Computed values

the reaction Mo((CH3)3CN)2(N(CH3)2)2* → Mo(CH3C(CH2)(CH3)N)((CH3)3CN)(N(CH3)2)2* + H* on Si-terminated tetragonal MoSi2(112) precovered with 2.4 N(CH3)2 per nm², 1.65 nm² cell by rev-vdW-DF2 (remark: this method missed its lab check on clean surfaces' barriers; the layer rearranges into a higher form than its reference, and a lower one may exist) => activation barrier from the adsorbed reactant 1.77 eV, energy of the transition state relative to the gas-phase reactant -0.41 eV